First-principles data

crystal  symmetry  system  functional  computed smallest direct gap [eV]
LiBiCl₆  R3̄  [0001] axis strained uniaxially by +2%  HSE06+D3(BJ)  1.831
BiAsSe2Te  -  sheet, +2% biaxial strain in its plane  PW91  1.056
Ge3Hf3N8  R3  -  HSE06@PBE  2.486
BaPbZr₂O₆  P4/mmm  -  HSE06@PBE  4.868